DFT results

AlCuO₂ (#122) by DFT-HSE06 (remark: doubtful) -> calculated energy band gap 1.56 eV
TaBa₂RbO₅ (#71), (010) biaxial strain, ε = -0.8% by evGW0@PBEsol -> calculated energy band gap 4.95 eV